DFT results

Task: estimate the r2SCAN result for triclinic Eu3AuO6 (#2).
Answer: compression modulus 129 GPa

Task: estimate the r2SCAN result for orthorhombic BaSrGa4O8 (#44).
Answer: K/G 2.06, v_l 5.29 km/s, shear-wave speed c_s 2.87 km/s, average sound velocity 3.21 km/s, Debye temperature θ_D 390 K and theoretical minimum κ_L 1.0 W m⁻¹ K⁻¹

Q: What does r2SCAN give for orthorhombic TiMo2Sn (#40)?
A: The ρλ product along the least favorable axis is 42.3 ×10⁻¹⁶ Ω m².

Q: What does r2SCAN give for monoclinic BiZnVO5 (#14)?
A: The energy separation ΔE to the next valence band is 0.00 eV.

Task: estimate the r2SCAN result for FePd5Se (P4/mmm).
Answer: enthalpy of formation -0.2 eV per atom

Task: estimate the r2SCAN result for monoclinic AgZrTeO6 (#15).
Answer: E_hull 87 meV atom⁻¹, cohesive energy E_c 4.74 eV per atom, theoretical density 5.80 g/cm³ and formation energy per atom including spin-orbit coupling -1.638 eV per atom

Q: What does r2SCAN give for monoclinic CuAu3ZnGa (#11)?
A: The Fermi-level DOS projected onto Cu 3d orbitals (per eV per Cu atom) is 0.074, the Fermi-level DOS projected onto Au 5d orbitals (per eV per Au atom) is 0.065, the Fermi-level DOS projected onto Zn 3d orbitals (per eV per Zn atom) is 0.007, the Fermi-level DOS projected onto Ga 4s orbitals (per eV per Ga atom) is 0.12 and the Fermi-level DOS projected onto Ga 4p orbitals (per eV per Ga atom) is 0.35.

Task: estimate the r2SCAN result for orthorhombic Y2PtAgGa4 (#38).
Answer: average QTAIM charge of Y 1.67 e, average QTAIM charge of Pt -1.60 e, average QTAIM charge of Ag -0.91 e and average QTAIM charge of Ga -0.21 e

Q: What does r2SCAN give for tetragonal Mn2NiGaC (#123)?
A: The log-log slope of magnetic moment versus volume is 1.53 and the bulk modulus is 117 GPa.

Task: estimate the r2SCAN result for monoclinic Y2Cu7Al3 (#10).
Answer: reflectance at 450 nm 37 %, reflectance at 550 nm 49 %, reflectance at 633 nm 64 % and reflectance at 650 nm 67 %

Q: What does r2SCAN give for trigonal Mg2IrGa6 (#164)?
A: The average Bader volume of Mg is 6.7 Å^3, the average Bader volume of Ir is 29.6 Å^3 and the average Bader volume of Ga is 18.5 Å^3.

Q: What does r²SCAN+rVV10 give for triclinic C7H5KO5S (#2)?
A: The E_hull is 168 meV atom⁻¹, the cohesive energy E_c is 5.11 eV per atom and the theoretical density is 1.93 g/cm³.

Q: What does r2SCAN give for triclinic Pb4Zr2Ta2O13 (#1)?
A: The Ta–O nearest-neighbor distance is 1.92 Å, the Zr–O nearest-neighbor distance is 2.06 Å and the Pb–O nearest-neighbor distance is 2.30 Å.

Q: What does r²SCAN+U give for Ca7NiIr2O12 (R32)?
A: The net spin moment is 0.0 μ_B/atom.

Task: estimate the r2SCAN result for orthorhombic YIr2B2 (#70).
Answer: enthalpy of formation -0.8 eV per atom

Q: What does r2SCAN give for orthorhombic Sc5HfAl6 (#71)?
A: The Sc–Al nearest-neighbor distance is 2.89 Å and the Hf–Al nearest-neighbor distance is 2.91 Å.

Task: estimate the r²SCAN+U result for hexagonal cerium carbonate fluoride (Ce(CO3)F) (#190).
Answer: opposite-spin valence band edge below the VBM 1.92 eV and spin splitting between the conduction band edges 0.83 eV

Task: estimate the r2SCAN result for tetragonal MnRu4Al5 (#123).
Answer: maximum spin moment within an atomic sphere 3.56 μ_B

Q: What does r2SCAN give for monoclinic K2IF7 (#15)?
A: The conduction-band density-of-states effective mass is 6.1 m₀, the conduction-band effective DOS at room temperature is 3.8e+20 cm^-3, the energy separation to the next conduction band is 0.13 eV, the hole effective mass m_h* is 13 m₀, the hole density-of-states effective mass is 17 m₀ and the N_v at room temperature is 1.7e+21 cm^-3.

Task: estimate the r2SCAN result for tetragonal SrAuIn2Ge (#107).
Answer: average volume per atom 25 Å³ per atom

Q: What does r2SCAN give for Mg4PdZn (I422)?
A: The enthalpy of formation is -0.3 eV per atom.

Task: estimate the r²SCAN+rVV10 shifted to the HSE06 gap result for cubic Fr2LiDyI6 (#225).
Answer: photon energy at which the direct absorption coefficient reaches 10 μm⁻¹ 4.44 eV, linear absorption coefficient (direct transitions, 589 nm) 0.00 per μm and maximum theoretical PV efficiency for a 0.5-micrometer-thick absorber (direct absorption only) 0.0 %

Q: What does r2SCAN give for Y2NbRh5Ga2 (P4/mbm)?
A: The Im ε_inter at ħω = 3 eV is 16 and the Im ε_inter at ħω = 5 eV is 9.7.

Task: estimate the r2SCAN result for monoclinic Au3P11 (#8).
Answer: energy separation ΔE to the next valence band 0.43 eV